We ran r2SCAN meta-GGA on the niobium silicide Nb5Si3 (I4/mcm) (-3.6% biaxial strain in the (110) plane) and found that its strain perpendicular to the (110) plane is 2.504 %.